Calculated properties

compound; system; functional; remark; electronic density of states D(EF) in cation layer 7 [per eV per cation]; electronic density of states D(EF) in cation layer 8 [per eV per cation]
short-circuited TiN(111)/Hf0.5Zr0.5O2(001)/TiN(111) capacitor with a polar Pca2_1 film and Ti-terminated electrodes; 8 cation planes thick, ordered alloy, rock-salt TiN strained to fit the film, abrupt single-domain model, polarization counted from cubic fluorite, with Nb in place of the metal of the electrode's first plane at its top interface, polarized toward the top interface, planes counted from the interface that the polarization points away from; r2SCAN+rVV10; not checked against measurements; 0.0053; 0.11